{"compound": "(101) tetragonal BRh3Sn surface", "space_group": "P4/mbm", "system": "10.2 Å thick", "method": "PBEsol", "surface energy [J/m2]": 2.3}
{"compound": "tetragonal In3Ru", "space_group": "P42/mnm", "method": "r2SCAN+D3(BJ)+SOC", "remark": "doubtful: it includes the strain energy of another functional's geometry", "formation energy [eV/atom]": -0.2}
{"compound": "orthorhombic CoFe14Ge", "space_group": "Cmmm", "system": "neutral Co on the Fe site (site 1 of 6), 32-atom host supercell", "method": "PBEsol", "mean outward shift of the defect site's first shell of neighbours [Å]": -0.002, "largest shift of a host atom [Å]": 0.004}
{"compound": "tetragonal As2In4PSb", "space_group": "P-42m", "system": "neutral Sb on the As site, 32-atom supercell, elemental reference states", "method": "r²SCAN", "formation energy [eV]": 0.4}
{"compound": "CsCaSbBr6", "space_group": "P312", "method": "MACE-MPA-0 (machine-learned potential)", "volume [Å³/atom]": 45}
{"compound": "trigonal O6SrTeZr", "space_group": "P312", "system": "neutral vacancy on the O sublattice, 27-atom supercell, elemental reference states", "method": "rSCAN", "remark": "doubtful: it includes the strain energy of another functional's geometry", "formation energy [eV]": 3.5}
{"compound": "tetragonal NiPd4", "space_group": "I4/mmm", "method": "MEAM (force field)", "shear modulus (Hill average) [GPa]": 55.58, "Young's modulus (Hill average) [GPa]": 152.1, "elastic constant C11 [GPa]": 287.6, "elastic constant C12 [GPa]": 126.3, "elastic constant C13 [GPa]": 168.0, "elastic constant C33 [GPa]": 229.8}
{"compound": "monoclinic PdSc2Zn5", "space_group": "P21/m", "system": "Y substitutional on Sc (10-fold site), 1 in every 8 substituted", "method": "r²SCAN", "lattice constant a [Å]": 3.599, "lattice constant b [Å]": 9.062, "lattice constant c [Å]": 8.511, "mean distance from the doped site to its 10 nearest neighbours [Å]": 2.945, "change in volume per atom [%]": 1.557}
{"compound": "CrCdO6I", "space_group": "P312", "method": "r2SCAN+rVV10", "remark": "not the ground state", "net magnetic moment [μB/atom]": 0.3}
{"compound": "As2Ga3P", "system": "thin (010)-oriented layer, ~10 Å thick ({10-10} of the parent hexagonal lattice)", "method": "r²SCAN", "ionization energy [eV]": 5.1}
{"compound": "chalcopyrite As2GeMg", "method": "PET-OMat-S+D3(BJ) (machine-learned potential)", "volume [Å³/atom]": 25}
{"compound": "La2RhAs2", "space_group": "P63/mmc", "system": "Co substituting for Rh, 1 in 6", "method": "HSEsol", "density of states within about 0.4 eV of the Fermi level [states/eV per atom]": 0.293, "spin polarisation near the Fermi level [%]": -0.95, "net spin moment of the cell [μB]": 2.331, "largest spin moment on one atom [μB]": 1.995}
{"compound": "tetragonal Fe2La3N3P2", "space_group": "I4/mmm", "method": "PET-OMat-S (machine-learned potential)", "remark": "without LO-TO splitting", "highest zone-center phonon frequency [cm-1]": 710}
{"compound": "(11-20) trigonal Ag2Ge2LaSr surface", "space_group": "P-3m1", "system": "9.1 Å thick", "method": "HSE06", "calculated band gap [eV]": 0.0}
{"compound": "tetragonal GeSe2", "space_group": "I-42d", "system": "Li substitutional on Ge, 1 in every 10 substituted", "method": "HISS", "calculated widest gap near the Fermi level [eV]": 1.613, "calculated gap between filled and empty levels [eV]": 0.000, "net spin moment of the cell [μB]": 3, "largest spin moment on one atom [μB]": 0.384, "measured": "undoped GeSe2 (amorphous): optical gap 2.2 eV (optical absorption)"}
{"compound": "tetragonal Co2PtV", "space_group": "P4/mmm", "system": "Mn substitutional on Co, 1 in every 16 substituted", "method": "PBEsol", "remark": "doubtful", "density of states within about 0.4 eV of the Fermi level [states/eV per atom]": 0.906, "spin polarisation near the Fermi level [%]": -23.81, "net spin moment of the cell [μB]": 7.314, "largest spin moment on one atom [μB]": 1.863}